Within r²SCAN+rVV10, the orthorhombic La3Ni2Si3 (010) surface (Cmcm, No. 63) (10.9 Å film) is found to have a WF of 3.10 eV.